First-principles data

Within r2SCAN+D3(BJ), Al5 P3 Sb2 [R3m, #160] (remark: without LO-TO splitting) is found to have a highest zone-center phonon of 457 cm⁻¹.
Hg1 S1 Se3 Zn3 [Cm, #8] was studied in Stillinger-Weber (force field), where its bulk modulus equals 69 GPa.